Task: estimate the HSE03 result for the (0 1 0) orthorhombic GeSc2SeTe3 surface (Imm2) (8.8-Å-thick slab).
Answer: ionization potential (IP) 4.85 eV

Q: What does PET-OMat-S (machine-learned potential) give for the (001) surface of Ba2MnO3 (C2/c) (12.7 Å film) (remark: not the ground state)?
A: The surface formation energy is 0.60 J/m².